Simulation summary

r²SCAN+rVV10 predicts that Bi2Y2Te3S3 (Pm) has a formation enthalpy of -1.15 eV atom⁻¹. AM05 predicts that silver germanide (Ag3Ge) (P6_3/mmc) (remark: doubtful: it includes the strain energy of another functional's geometry) has a formation enthalpy of 0.05 eV atom⁻¹. LDA gives Fe3SiTe2 (P6_3/mmc) (remark: doubtful: it includes the strain energy of another functional's geometry) a formation enthalpy of -0.17 eV atom⁻¹. SCAN+rVV10 predicts that Co8BC3 (C2/m) (spins ferromagnetic) (remark: doubtful: it includes the strain energy of another functional's geometry) has a formation enthalpy of 0.19 eV atom⁻¹. HSE06 predicts that nickel thallium sulfide (NiTlS) (C2/m) (remark: doubtful: it relaxed to a cell whose proportions differ from the given one's by over 8%) has a formation enthalpy of -0.37 eV atom⁻¹. HSE06 gives Ruddlesden–Popper K2SrTa2O7 a formation enthalpy of -2.83 eV atom⁻¹. optPBE-vdW predicts that Y3In4Al2 (C2/m) has a formation enthalpy of -0.43 eV atom⁻¹. LDA gives zirconium niobium oxide (ZrNbO4) (R-3m) a formation enthalpy of -3.45 eV atom⁻¹. PBEsol predicts that Pb4Te3Se (Pm-3m) has a formation enthalpy of -0.38 eV atom⁻¹. SCAN predicts that Pb3HgS4 (P-43m) has a formation enthalpy of -0.31 eV atom⁻¹. PET-OMat-S (machine-learned potential) gives PdIr2Si2 (P-3m1) a formation enthalpy of -0.57 eV atom⁻¹. N12 gives Sc3Sn2N4 (R-3m) a formation enthalpy of -0.70 eV atom⁻¹.